Computed values

DFT (r2SCAN) predicts that dilithium molybdate (space group C2/c) has a Bader charge on O of -1.15 e.

DFT (r2SCAN) gives lithium pertechnetate (space group Cmcm) a Bader charge on O of -0.88 e.

DFT (r2SCAN) predicts that Li8Bi2PdO10 (space group C2/m) has a Bader charge on O of -1.31 e.